Simulation summary

HSEsol predicts that a two-dimensional crystal of MgMn2O8 (P-3m1, No. 164) (3 monolayers) has an effective mass of electrons of 3.37 mₑ.
r²SCAN+D3(BJ) gives WSTe (Pm, No. 6) an effective mass of electrons of 0.55 mₑ.
DFT (PBEsol) predicts that KIrS2 (R3m) has an effective mass of electrons of 0.42 mₑ.
HSE06+D3 predicts that a sheet of YSiTe3 (P-31m) (1 layer) has an effective mass of electrons of 0.35 mₑ.